Simulation summary

formula; case; functional; remark; log₁₀ of the first-order rate constant for reaction from the adsorbed state, in s⁻¹, at 100 °C; log₁₀ of the first-order rate constant for reaction from the adsorbed state, in s⁻¹, at 200 °C; log₁₀ of the first-order rate constant for reaction from the adsorbed state, in s⁻¹, at 300 °C; log₁₀ of the first-order rate constant for reaction from the adsorbed state, in s⁻¹, at 400 °C
OH-terminated α-cristobalite SiO2(101), 4.9 single SiOH/nm²; "reaction O-TaCl4* + AlHMe2 → O-TaHCl3* + AlMe2Cl (ligand swap with a co-reactant; following O-H* + TaCl5 → O-TaCl4* + HCl; the grafted Ta is bonded to one O and one OH of the surface), lateral cell area of 1.63 nm²"; transition-state theory on RPBE//r2SCAN+rVV10; "not checked against measurements; the saddle may be that of another motion; this method's largest rise lies between other states"; 11.1; 11.5; 11.7; 11.9